First-principles data

At the DD-RSH-CAM level, ordered Mg₀.₂₅Cd₀.₇₅Te (R3m) shows a calculated band-gap energy of 2.0 eV.
At the r2SCAN-L level, Ag₂CdSiSe₃Te (Cm) (remark: doubtful: it includes the strain energy of another functional's geometry) shows a formation enthalpy of -0.3 eV/atom.
According to r²SCAN, CrGa (P2₁) (in the unit cell of CrSn) has a density of states within about 0.2 eV of the Fermi energy of 0.369 states/eV per atom and a largest atomic spin magnetic moment of 3.916 μB.
At the r2SCAN+D3(BJ) level, IrSnTe₄ (P2/m) shows a formation enthalpy of -0.3 eV/atom.
According to PBEsol, IrTl2PO8 (Cmmm) has a density of states within about 0.4 eV of the Fermi energy of 0.270 states/eV per atom, a spin polarization around the Fermi energy of 22.99 % and a largest atomic spin magnetic moment of 0.633 μB.
At the r²SCAN level, ordered HfTe₀.₅Se₀.₅ (P6̄m2) shows a calculated band-gap energy of 0.0 eV.
According to r²SCAN, tetragonal Heusler Rh₂CoSb has a calculated band-gap energy of 0.0 eV.
According to HSE06, CoRh₂Te₂Se₂ (Imma) has a calculated band-gap energy of 0.0 eV.
According to HSE06, Rb2SnClBr5 (I4mm) has a 589 nm reflectivity of 8.531 %, an index of refraction at 589 nm of 1.825, an extinction coefficient k at 589 nm of 0.000, an index of refraction at 193 nm of 2.542 and an extinction coefficient k at 193 nm of 0.253.
At the PET-OMAD-S (machine-learned potential) level, Ba₃Y₄O₉ (R3) (biaxially strained by -1% in the (101̄0) plane) (remark: doubtful) shows an elastic strain energy of 2.329 meV atom⁻¹ and a ⟨σ∥⟩ (tension positive) of -2.297 GPa.
According to r2SCAN+D3(BJ), C₃H₆S (P2₁/c) (remark: doubtful) has a CBM effective mass of 3.44 m_e.
According to r²SCAN, Sr₂CoPO₆ (Fm3̄m) has a spin polarization around the Fermi energy of -100 %, an elastic constant C44 of 103.7 GPa and a largest atomic spin magnetic moment of 2.941 μB.